Computed values

isolated TiO2(101) slab of 6 cation layers cleaved from bulk anatase (I41/amd), 2×1 cell with bare faces: 1 Zn substituted for Ti, 1 V_O, 39 Å² cell, dopant layer = 2nd cation layer from the surface by LDA on r2SCAN+rVV10 geometries (remark: not checked against measurements) => solution energy (taking up wurtzite ZnO and giving off rutile TiO2) 1.748 eV per Zn, doping-induced shift of the dopant-side vacuum level relative to the far-side vacuum level -0.28 eV
free-standing (-111) slab of monoclinic (P21/c) Hf0.5Zr0.5O2 with 6 cation layers, alternate hafnium and zirconium planes, bare faces, 1 zinc in place of hafnium and 1 oxygen vacancy per 44 Å² cell, dopants in the first cation layer from the surface by one-shot HSE06 on r2SCAN+rVV10 orbitals and geometries (remark: not checked against measurements) => Zn substitution energy, wurtzite ZnO in, monoclinic HfO2 out 0.308 eV per Zn